{"formula": "cubic diamond (C)", "case": "Li on a lattice site, charge +1, spin 1, about C3v symmetry, nucleus: C with 4 C at 1.53 to 1.55 Å, 2.33 Å from the atom with the most spin, mean of 6 alike", "xc": "r2SCAN on HSE06 geometries", "remark": "may be spin-contaminated", "spin-up minus spin-down electron count in the atom's Voronoi cell [electrons]": 0.044}
{"formula": "hexagonal La2O3", "sg": "P-3m1", "case": "F on O's site next to a vacancy of La, charge -3, spin 1/2, on the O site with 4 La at a mean 2.39 Å, about Cs symmetry, nucleus: La with 7 O at 2.33 to 2.70 Å, 3.87 Å from the atom with the most spin, mean of 2 alike", "xc": "r2SCAN on HSE06 geometries", "spin-up minus spin-down electron count in the atom's Voronoi cell [electrons]": 0.007}
{"formula": "4H-SiC", "case": "C antisite on the Si site complexed with a C antisite on the Si site, 4H polytype, charge +1, spin 1/2, on the quasi-cubic site of Si and the quasi-cubic site of Si, about C1 symmetry, nucleus: C with 4 Si at 1.87 to 1.90 Å, 2.92 Å from the atom with the most spin", "xc": "r2SCAN on HSE06 geometries", "spin-up minus spin-down electron count in the atom's Voronoi cell [electrons]": 0.043}
{"formula": "monoclinic ZrO2", "sg": "P21/c", "case": "Si on Zr's site next to Ti on Zr's site, charge -1, spin 1/2, about C1 symmetry, nucleus: Ti with 7 O at 2.01 to 2.37 Å and 1 Si at 2.84 Å, part of the defect and with the most spin", "xc": "PBEsol on HSE06 geometries", "spin-up minus spin-down electron count in the atom's Voronoi cell [electrons]": 0.794}
{"formula": "diamond-cubic Ge", "sg": "Fd-3m", "case": "interstitial C, at the measured lattice, charge +1, spin 1/2, about C2v symmetry, nucleus: Ge with 4 Ge at 2.43 to 2.45 Å, 7.04 Å from the atom with the most spin, mean of 4 alike", "xc": "HSE06", "spin-up minus spin-down electron count in the atom's Voronoi cell [electrons]": 0.004, "net p-electron spin within the atom's projector augmented-wave sphere [electrons]": 0.002}
{"formula": "α-Al2O3", "sg": "R-3c", "case": "C on O's site next to Zn on Al's site, charge +2, spin 1/2, about C1 symmetry, nucleus: C with 2 O at 1.41 to 1.42 Å, 1 Zn at 2.11 Å and 1 Al at 2.18 Å, part of the defect and with the most spin", "xc": "r2SCAN on HSE06 geometries", "spin-up minus spin-down electron count in the atom's Voronoi cell [electrons]": 0.599}
{"formula": "ordered Hf0.5Zr0.5O2", "sg": "Pc", "case": "La at the Hf position complexed with an O monovacancy, polar orthorhombic phase, Hf and Zr in alternate (001) planes, charge +2, spin 1/2, on the O site with 2 Hf and 1 Zr at a mean 2.11 Å, about C1 symmetry, nucleus: Hf with 7 O at 2.09 to 2.20 Å, 2.14 Å from the atom with the most spin", "xc": "DD-PBE0 on HSE06 geometries", "remark": "the defect's images may have set the spin's place", "spin-up minus spin-down electron count in the atom's Voronoi cell [electrons]": -0.009}
{"formula": "zinc-blende GaP", "sg": "F-43m", "case": "Cd at the Ga position complexed with an interstitial H atom, charge -1, spin 1/2, about C3v symmetry, nucleus: Ga with 4 P at 2.36 to 2.37 Å, 2.97 Å from the atom with the most spin, mean of 3 alike", "xc": "PBEsol on HSE06 geometries", "remark": "this charge is never the stable one", "spin-up minus spin-down electron count in the atom's Voronoi cell [electrons]": 0.007}
{"formula": "monoclinic HfO2", "sg": "P21/c", "case": "C at the O position complexed with Ta at the Hf position, charge +2, spin 1/2, on the O site with 3 Hf at a mean 2.08 Å, about C1 symmetry, nucleus: Hf with 7 O at 2.04 to 2.30 Å, 3.07 Å from the atom with the most spin", "xc": "PBEsol on HSE06 geometries", "spin-up minus spin-down electron count in the atom's Voronoi cell [electrons]": 0.008}
{"formula": "c-Si", "case": "Bi-vacancy complex, charge +1, spin 1, about Cs symmetry, nucleus: Si with 4 Si at 2.36 to 2.37 Å, 3.83 Å from the atom with the most spin, mean of 2 alike", "xc": "PBEsol on HSE06 geometries", "remark": "the ground state is unsure; not a gapped ground state in this method", "spin-up minus spin-down electron count in the atom's Voronoi cell [electrons]": 0.027}
{"formula": "HfSiO4", "sg": "I41/amd", "case": "B on Si's site next to a vacancy of O, charge +2, spin 1/2, about Cs symmetry, nucleus: Hf with 8 O at 2.10 to 2.31 Å, 4.07 Å from the atom with the most spin", "xc": "HSE06", "spin-up minus spin-down electron count in the atom's Voronoi cell [electrons]": 0.002, "atomic d spin population ρ_d (PAW sphere) [electrons]": 0.002}
{"formula": "α-quartz SiO2", "sg": "P3221", "case": "Re on Si's site, charge 0, spin 1/2, about C2 symmetry, nucleus: Re with 4 O at 1.86 to 1.89 Å, part of the defect and with the most spin", "xc": "r2SCAN on HSE06 geometries", "spin-up minus spin-down electron count in the atom's Voronoi cell [electrons]": 0.724}